Calculated properties

r²SCAN run on monoclinic CoVO4 (100) (C2/m, monoclinic), 16.6 Å film finished: theoretical band gap = 0.96 eV
r²SCAN run on rhombohedral HgZn4SeTe4 (R3m, rhombohedral), aluminum-on-mercury substitution, 1 in 4 finished: lattice constant a = 4.312 Å, lattice constant c = 53.21 Å, mean distance from the doped site to its 4 nearest neighbours = 2.635 Å, change in volume per atom = -0.373 %
HSE06 run on MgCdS2 (Pmmn) finished: theoretical smallest direct gap = 2.614 eV
r²SCAN run on monoclinic Mg2CdHg4Te7 (Cm, monoclinic) finished: lattice constant a = 8.022 Å, lattice constant b = 4.631 Å, lattice constant c = 26.48 Å
LDA run on cubic ZrPdNiSn (110) (F-43m, cubic), 6.8 Å film finished: work function = 4.37 eV
EAM (force field) run on hexagonal Co4PtNi (P6/mmm, hexagonal) finished: bulk modulus = 207 GPa
vdW-DF run on monoclinic Sr2CaSnTe4 (P2/m, monoclinic), bismuth-on-tin substitution, 1 in 4 (remark: doubtful: it includes the strain energy of another functional's geometry) finished: substitution energy = 1.47 eV
SevenNet-0 (machine-learned potential) run on orthorhombic Cd3S2Se (Immm, orthorhombic), neutral cadmium vacancy defect (site 2 of 2), 30-atom cell, from the pure elements finished: defect formation energy = 1.59 eV